DFT results

Calculations on vanadium(IV) selenide in Cmce with r²SCAN+rVV10 yield an average volume per atom of 20.7 Å^3/atom. With r²SCAN+U, we obtain for NpAgNaBr6 in P-31c an average volume per atom of 31.4 Å^3/atom.